First-principles data

[r2SCAN] WCrMn [Imma]: shear modulus = 102 GPa, Young's modulus = 268 GPa, Poisson ratio = 0.31, density = 12.5 g/cm³, hydrostatic bulk modulus = 232 GPa, universal anisotropy index = 0.24
[r²SCAN+rVV10] RbTlCu2I4 [I222]: field gradient Vzz (Cu) = -6.57 ×10²¹ V/m², field gradient's asymmetry (Cu) = 0.07, quadrupole coupling size (Cu) = 35.0 MHz, highest NQR line (Cu) = 17.5 MHz, field gradient Vzz (I) = 27.3 ×10²¹ V/m², field gradient's asymmetry (I) = 0.54